First-principles data

intermetallic Ba2SrCa3Mg6 (C2/m, #12) / HSE06 / calculated band gap 0.00 eV
intermetallic CoCuAu8 (Cmmm, #65) / HSEsol (remark: not the ground state) / calculated band gap 0.00 eV
Al2BAs3 (I-4m2, #119), -0.75% biaxial strain in the (001) plane / HSE06 / calculated band gap 1.57 eV
copper rhodium sulfide (CuRhS2) (P-3m1, #164) / r2SCAN / calculated band gap 0.18 eV
HfSnGe2O8 (Cmm2, #35) / r2SCAN / calculated band gap 2.59 eV
CaCd3 (Pm-3m) / HSE06 / calculated band gap 0.00 eV
CsAg2YCl6 (R-3) / GW (G0W0 from HSE06) / calculated band gap 5.90 eV
Li3LaAs2 (P-3m1), on the lattice of Li3LaSb2 / LDA / calculated band gap 0.66 eV
Y2PdSn3 (Cm) / HSE06 / calculated band gap 0.00 eV
intermetallic Ti2W5 (R-3m, #166) / r2SCAN+SOC / calculated band gap 0.00 eV
TaNbSi2C4 (P3m1, #156), -1.5% biaxial strain in the (10-10) plane / r2SCAN / calculated band gap 0.00 eV
indium bismuth phosphide (In8Bi7P) (F-43m, #216) / HSE06 / calculated band gap 0.00 eV
LaYO4 (P1), +3% biaxial strain in the (010) plane / r2SCAN+rVV10 / calculated band gap 2.77 eV
hafnium zirconium titanium nitride (HfZr2TiN4) (P-6m2, #187) / LDA / calculated band gap 0.00 eV
gold aluminum sulfide (AuAlS2) (I-42d, #122) / HSE06 / calculated band gap 1.93 eV
LiC2N3 (Cmcm, #63) / DSH / calculated band gap 7.30 eV